HSE06 on r²SCAN geometries run on amorphous InGaZnO4 of low density (5.24 g/cm³), O atom (bonded to 1 In and 3 Zn; 3.18 Å from the defect) at an O vacancy holding two H (charge +2; as one H on metal and a hydroxyl; the missing O was bonded to 2 In and 2 Zn; nearest metals Zn at 1.9 Å, Zn at 2.0 Å, In at 2.3 Å, In at 2.7 Å and Ga at 3.5 Å) (remark: such values missed their lab check; a learned potential made the glass) finished: ¹⁷O NMR quadrupolar coupling parameter C_Q = 2.91 MHz
DFT (r2SCAN) run on germanium, complex of a substitutional N impurity and a H interstitial defect, at the measured lattice, charge 0, atom: Ge with 3 Ge at 2.42 to 2.43 Å and 1 N at 3.10 Å, 2.0 Å from the defect finished: ground-state Bader charge of Ge = -0.12 e, Δq_Bader(Ge) relative to the pristine bulk = -0.12 e
PBEsol (partly with r²SCAN force constants) + T-matrix and Boltzmann transport run on zinc-blende GaAs (F-43m), Hf on Ga's site, charge +1, no free-carrier scattering, 1e20 defects/cm³ (remark: the same calculation in r2SCAN missed its lab check on dopants that give free carriers; from a small supercell, whose images affect the defect strongly) finished: LTC at room temperature with the defect modelled solely by its mass difference ΔM = 23.4 W m-1 K-1
DFT (r2SCAN) run on a-InGaZnO (In:Ga:Zn = 2:1:2), O atom (bonded to 1 In, 1 Ga and 1 Zn; 3.32 Å from the defect) at interstitial H (charge +1; as a hydroxyl; nearest metals Zn at 2.5 Å, Zn at 2.6 Å, In at 2.8 Å, Zn at 2.9 Å and Zn at 3.0 Å) (remark: not checked against measurements; a learned potential made the glass; without the cell's charged background, about 0.2 eV higher per unit of positive charge; with the core hole its sign may differ) finished: initial-state oxygen 1s core-electron binding energy minus its mean value in the film without defects = -0.07 eV, initial-state oxygen 1s core-electron binding energy minus that of the same atom without the defect = 0.06 eV
LDA on r²SCAN+rVV10 geometries run on a shorted capacitor of polar (Pca21) Hf0.5Zr0.5O2 (001) between W(110) electrodes, 8 cation planes thick, ordered alloy, bcc W strained to fit the film, single domain, polarization counted from cubic fluorite, with Si in place of all the outermost cations at its top interface (remark: not checked against measurements; an interface reacted) finished: ferroelectric modulation of the two-interface mean electron barrier (P↑ minus P↓) = -0.45 eV, up-polarity energy with respect to down polarity = 0.10 J m⁻²
DFT (r2SCAN) run on an O vacancy in amorphous In-Ga-Zn oxide (In:Ga:Zn = 1:2:1), mean over O sites bonded to 2 In + 1 Ga (remark: a learned potential made the glass; not checked against measurements) finished: energy relative to the average O site, charge +2 = -0.02 eV
PBEsol ΔSCF on r²SCAN+rVV10 geometries run on clean Ir(111) surface, Si atom (bonded to O and 3 C) of intact adsorbed SiMe3(OMe), surface coverage 0.98 nm⁻² (remark: not checked against measurements) finished: core-level Si 2p3/2 binding-energy shift (relative to Si bonded to O and 3 C in gaseous SiMe3(OMe), after adding the adsorbate-free surface's work function) = 0.02 eV
hybrid DFT (HSE06) run on quartz-type germanium(IV) oxide, H interstitial defect, charge 0, spin 1/2, about C1 symmetry, nucleus: Ge with 4 O at 1.73 to 1.75 Å, 3.21 Å from the atom with the most spin (remark: this charge is never the stable one; the isotropic part lacks core polarization) finished: isotropic component of the germanium-73 hyperfine tensor = -39.8 MHz, ⁷³Ge dipolar hyperfine constant T (A∥ = a_iso + 2T) = -1.05 MHz
r²SCAN+rVV10 run on polar orthorhombic (Pca2_1) ZrO2, Al on 6.25% of cation sites, Y on 6.25% of cation sites, compensating O vacancies on 3.12% of O sites, σ = 0, single SQS configuration, Zr28Al2Y2O62 (remark: a more distorted form of the stress-free polar phase is lower) finished: mean Bader charge on Al atoms = 2.58 e, mean Bader charge on Zr atoms = 2.68 e, mean Bader charge on Y atoms = 2.23 e, mean Bader charge on O atoms = -1.37 e
ωB97X-D3(BJ) run on gaseous PbOF, name: fluorooxolead finished: Hirshfeld charge of the lead atom = 0.66 e, Hirshfeld charge of the oxygen atom = -0.30 e, Hirshfeld charge of the fluorine atom = -0.36 e, Hirshfeld spin population ρ_spin(Pb) = 0.01, Hirshfeld spin population ρ_spin(O) = 0.97, Hirshfeld spin population ρ_spin(F) = 0.01
DFT-LDA run on wz-AlN:Ca,Si with 16.7% Ca and 16.7% Si as percentages of all cation sites, zero external stress, random alloy modelled by one Al32Ca8Si8N48 SQS, no domain walls (remark: not checked against measurements; functionals disagree widely) finished: e33 = 1.32 C/m²
transition-state theory on rev-vdW-DF2//r²SCAN+rVV10 run on clean Ru(0001) surface, reaction Hf(NMe2)4 → C8H23HfN4* + H* (by C-H scission; Hf(NMe2)4 = tetrakis(dimethylamido)hafnium) at a full inhibitor layer of 2,2,6,6-tetramethyl-3,5-heptanedione (enol) (bound by Hthd → C11H19O2* + ½ H2; 1.9 per nm²), in-plane cell area 1.57 nm², pressure of the gas 10 Pa (remark: not checked against measurements; with estimated vibrations) finished: Arrhenius activation energy Ea with the adsorbed state as initial state, T = 250 °C = 1.35 eV, log10 of the first-order rate constant for reaction of the adsorbed species, in s⁻¹, at 250 °C = -4.4, log10 of the fraction of impinging molecules that react at 250 °C = -19.2
r²SCAN + SOC run on orthorhombic La3Pd4Ge4 (lanthanum palladium germanide) (Immm, #71), structure optimized with r2SCAN, axes chosen so that c > b > a finished: G/A (ballistic) across (111) = 0.469 ×10¹⁵ S/m²
HISS run on O_i near the a-SiO2/a-InGaZnO4 interface, amorphous InGaZnO4 layer, 1.1 Å away from interface 2, bonded to 3 indium when the charge is +2, and to 1 gallium and 2 zinc when it is -2 (remark: one site in one model; shallow levels aren't counted; the defect moves or rebonds away from this site) finished: equilibrium charge state for EF = E_VBM of a-InGaZnO4 = 2 e, thermodynamically stable charge state for EF at the a-InGaZnO4 CBM = -2 e
DFT (PBEsol) run on Al-doped rutile TiO2 with 2 Al replacing Ti and 1 O vacancy per 8 formula units, single-domain (101) film held at -2% biaxial strain, 0 K, fixed cell, most favorable configuration found, space group P1, ideal rutile coordinate system (remark: the same calculation in r2SCAN+rVV10 missed its lab check; r2SCAN+rVV10 missed a lab check of how strain shifts anatase's soft mode; undoped rutile TiO2 comes out much too soft) finished: out-of-plane induced polarization at 1 MV/cm (softer sense) = 5.74 μC/cm2, electrostatic energy density stored at 1 MV/cm in the dielectrically softer direction along the film normal = 2.87 J/cm³
binary-encounter-Bethe (BEB) theory on Hartree-Fock orbitals with an ωB97M-V threshold run on gaseous CrF, name: chromium monofluoride (remark: not checked against measurements; Hartree-Fock's electronic state may differ from DFT's) finished: maximum total EI cross section = 4.52 Å², electron impact energy at maximum σ_ion = 91 eV